Calculated properties

Within PBEsol, a 2-atom Bi cluster on 4H-SiC(0001), with one H on each top Si atom (unreacted with the surface) (remark: the same calculation in r2SCAN+rVV10 missed its lab check) is found to have an energy of the heaped or upright form less the flat-lying form of 0.00 eV. Within r2SCAN+rVV10, Fe4 cluster adsorbed on clean GaN(101̄0) (before reaction with the surface) (remark: this method missed its lab check; rests on an intact structure that is metastable against reacting with the surface; the flat form isn't level) is found to have an energy of the heaped or upright form less the flat-lying form of 0.51 eV. Rh_2/CH₃–Si(111) (one CH₃ on each top-layer Si atom) (before reaction with the surface) was studied in r2SCAN+rVV10 (remark: this method missed its lab check; may include a change of the surface itself; an atom lies within the surface; the lowest form lies wholly beneath the top layer; the two forms lie at unlike depths, so it's no preference of shape), where its energy of the heaped or upright form less the flat-lying form equals 5.71 eV. Fe3/Cu(100) (before reaction with the surface) was studied in RPBE (remark: the same calculation in r2SCAN+rVV10 missed its lab check), where its energy of the heaped or upright form less the flat-lying form equals 0.94 eV.